Calculated properties

PET-MAD-S 1.6+D3(BJ) (machine-learned potential) gives As2Ga3P (Pmn21) a formation energy of -0.46 eV per atom.
DFT (PBE) gives the (001) surface of CrSb2 (Pnnm) (7.9 Å film) a density of states within about 0.2 eV of the Fermi level of 0.571 states/eV per atom, a spin polarisation near the Fermi level of 38.68 % and a largest spin moment on one atom of 3.912 μB.
HSE06 hybrid DFT predicts that an anti-Ruddlesden–Popper As2Ca4O(100) slab (I4/mmm) (4.5 Å film) has an electron affinity of 1.95 eV.
DFT-LDA gives a sheet of Sb2Te3 (R-3m) (2 layers) an ionization energy of 4.92 eV.
DFT-LDA gives AlIn2N8Sc4Y (C2/m) a formation energy of -1.78 eV per atom.
RPBE gives AuIn4 (Ccce) (remark: doubtful: it includes the strain energy of another functional's geometry) a formation energy of -0.07 eV per atom.
HSE06 hybrid DFT predicts that a freestanding sheet of HfSSe (P3m1) (3 layers) (remark: doubtful) has an ionization energy of 6.12 eV.
SevenNet-l3i5 (machine-learned potential) predicts that a neutral indium-on-antimony antisite (site 1 of 6) in AlGa3In2Sb6 (P1) (24-atom cell, from the pure elements) has a formation energy of 0.68 eV.
r2SCAN+D3(BJ) predicts that an ordered Hg0.8Zn0.2Se(11-20) slab (R3m) (6.4 Å film) (remark: doubtful: it includes the strain energy of another functional's geometry) has a surface energy of 0.34 J/m².
DFT (PBEsol) gives TiTaCo8Cu2 (R3m) a density of states within about 0.4 eV of the Fermi level of 1.250 states/eV per atom, a spin polarisation near the Fermi level of -47.73 % and a largest spin moment on one atom of 0.973 μB.
PBE+D2 predicts that a sheet of MoSeTe (P-3m1) (2 layers) has an ionization energy of 4.13 eV.
r2SCAN+rVV10 predicts that an ordered Ta0.5Nb0.5As0.5P0.5(010) slab (Imm2) (6.8 Å film) (remark: doubtful: it includes the strain energy of another functional's geometry) has a surface energy of 2.81 J/m².
PET-OMat-S (machine-learned potential) predicts that a neutral nickel monovacancy in NiTi2 (Fm-3m) (24-atom cell, Ni-rich) has a formation energy of 1.96 eV.
r2SCAN+D3(BJ) gives a neutral sulfur monovacancy (site 5 of 7) in ordered WSe0.25S1.75 (Cm) (24-atom cell, from the pure elements) a formation energy of 3.50 eV.
DFT (PBE) predicts that a titanium atom occupying a tantalum lattice site (site 2 of 2) in LuO8Ta2Y (P2) (1 in 4) (remark: doubtful: it includes the strain energy of another functional's geometry) has a substitution energy of 2.29 eV.
BLYP gives the (110) surface of Fe3MnPtNi (P4mm) (5.4 Å film) a density of states within about 0.2 eV of the Fermi level of 1.154 states/eV per atom, a spin polarisation near the Fermi level of -48.23 % and a largest spin moment on one atom of 3.785 μB.